Calculated properties

crystal & case & functional & remark & ⟨σ$_{ion}$ v⟩ for Maxwellian electrons at kT_e = 2 eV [m³/s] & ⟨σ$_{ion}$ v⟩ for Maxwellian electrons at kT_e = 3 eV [m³/s] & ⟨σ$_{ion}$ v⟩ for Maxwellian electrons at kT_e = 5 eV [m³/s] & ⟨σ$_{ion}$ v⟩ for Maxwellian electrons at kT_e = 10 eV [m³/s] \\
\hline
gaseous GaMe(nBu) & name: butyl(methyl)gallium & binary-encounter-Bethe (BEB) theory on Hartree-Fock orbitals with an ωB97M-V threshold & not checked against measurements & 9.2e-16 & 5e-15 & 2.6e-14 & 1.2e-13 \\
gaseous IrCl3 & name: iridium trichloride & binary-encounter-Bethe (BEB) theory on Hartree-Fock orbitals with an ωB97M-V threshold & not checked against measurements; Hartree-Fock's electronic state may differ from DFT's & 1.9e-16 & 2e-15 & 1.5e-14 & 8.7e-14 \\
gaseous Al(OMe)3 & name: trimethoxoaluminium & binary-encounter-Bethe (BEB) theory on Hartree-Fock orbitals with an ωB97M-V threshold & not checked against measurements & 2.3e-16 & 2.1e-15 & 1.6e-14 & 9.1e-14 \\
gaseous SnHI2 & name: hydridodiiodotin & binary-encounter-Bethe (BEB) theory on Hartree-Fock orbitals with an ωB97M-V threshold & not checked against measurements & 8.7e-16 & 6e-15 & 3.3e-14 & 1.4e-13 \\
gaseous Mo(MeCp)(NO) & name: (methylcyclopentadienyl)(nitrosyl)molybdenum & binary-encounter-Bethe (BEB) theory on Hartree-Fock orbitals with an ωB97M-V threshold & not checked against measurements; its ionization threshold is unsure; Hartree-Fock's electronic state may differ from DFT's; a ground state's spin is unsure & 1.1e-15 & 6.1e-15 & 3.2e-14 & 1.5e-13 \\
gaseous MnBr(CO) & name: bromo(carbonyl)manganese & binary-encounter-Bethe (BEB) theory on Hartree-Fock orbitals with an ωB97M-V threshold & not checked against measurements; Hartree-Fock's electronic state may differ from DFT's & 4.1e-16 & 2.7e-15 & 1.5e-14 & 7.2e-14 \\
gaseous GeI2 & name: diiodogermylene & binary-encounter-Bethe (BEB) theory on Hartree-Fock orbitals with an ωB97M-V threshold & not checked against measurements & 9e-16 & 6.2e-15 & 3.3e-14 & 1.4e-13 \\
gaseous In(CH2Ph)Cl2 & name: (benzyl)dichloroindium & binary-encounter-Bethe (BEB) theory on Hartree-Fock orbitals with an ωB97M-V threshold & not checked against measurements & 6.6e-16 & 5.1e-15 & 3.2e-14 & 1.7e-13 \\
gaseous SrH2 & name: strontium dihydride & binary-encounter-Bethe (BEB) theory on Hartree-Fock orbitals with an ωB97M-V threshold & not checked against measurements & 1.3e-15 & 6.5e-15 & 2.6e-14 & 8.4e-14 \\
gaseous ZnH(NH2) & name: amidohydridozinc & binary-encounter-Bethe (BEB) theory on Hartree-Fock orbitals with an ωB97M-V threshold & not checked against measurements & 2.1e-16 & 1.5e-15 & 9e-15 & 4.3e-14 \\
gaseous TaCl(OMe) & name: chloro(methoxo)tantalum & binary-encounter-Bethe (BEB) theory on Hartree-Fock orbitals with an ωB97M-V threshold & not checked against measurements; Hartree-Fock's electronic state may differ from DFT's; a ground state's spin is unsure; spin-contaminated & 7.2e-16 & 4.2e-15 & 2.2e-14 & 9.7e-14 \\
gaseous TiClI & name: chloroiodotitanium & binary-encounter-Bethe (BEB) theory on Hartree-Fock orbitals with an ωB97M-V threshold & not checked against measurements; Hartree-Fock's electronic state may differ from DFT's; may be too high, from the shift of the highest orbital & 1.3e-15 & 7.6e-15 & 3.5e-14 & 1.3e-13 \\